Calculated properties

Q: What does DFT-LDA give for trigonal ordered Sn0.3125Ge0.4375Si0.25 (P3m1, #156)?
A: The heat of formation is 0.11 eV per atom.

Task: estimate the rVV10 result for ZrSn3Se8 (P-3m1).
Answer: heat of formation -0.55 eV per atom

Q: What does GGA-PBE give for triclinic NiAsP3 (P-1, #2)?
A: The heat of formation is -0.16 eV per atom.

Task: estimate the GGA-PBEsol result for CoNiGeSi (Pmn21).
Answer: heat of formation -0.48 eV per atom

Task: estimate the revTPSS result for rhombohedral PbSiAs2 (R3m, #160) (remark: doubtful: it includes the strain energy of another functional's geometry).
Answer: heat of formation 0.30 eV per atom

Q: What does WC give for monoclinic SnGeSiO6 (P2, #3) (remark: doubtful: it includes the strain energy of another functional's geometry)?
A: The heat of formation is -1.70 eV per atom.

Q: What does GGA-PBEsol give for hexagonal tungsten monophosphide (P63/mmc, #194)?
A: The heat of formation is -0.42 eV per atom.

Task: estimate the AM05 result for LiTa2O5 (Cmcm).
Answer: heat of formation -2.51 eV per atom

Task: estimate the PET-MAD-S 1.6 (machine-learned potential) result for tetragonal Mg2B (magnesium boride) (P42/mnm, #136).
Answer: heat of formation 0.38 eV per atom

Task: estimate the GGA-PBE result for trigonal SnSi2CGe2 (P3m1, #156).
Answer: heat of formation 0.43 eV per atom

Q: What does GGA-PBEsol give for trigonal RbAu3PI (P3m1, #156)?
A: The heat of formation is -0.27 eV per atom.

Task: estimate the DFT-LDA result for trigonal TaTi3Se8 (tantalum titanium selenide) (P-3m1, #164).
Answer: heat of formation -1.07 eV per atom

Q: What does LAK give for TiCr3N2 (Imm2) (remark: doubtful: it includes the strain energy of another functional's geometry)?
A: The heat of formation is -0.24 eV per atom.

Task: estimate the PBE+U result for cubic Sr2ZrMnO6 (strontium zirconium manganese oxide) (Fm-3m, #225).
Answer: heat of formation -3.12 eV per atom

Q: What does SevenNet-l3i5 (machine-learned potential) give for B4 magnesium monoxide?
A: The heat of formation is -2.62 eV per atom.
Experiment gives MgO (Fm-3m) a formation enthalpy of -602 kJ/mol (298 K).

Q: What does GGA-PBEsol give for orthorhombic Ti2VC3 (titanium vanadium carbide) (Immm, #71)?
A: The heat of formation is -0.79 eV per atom.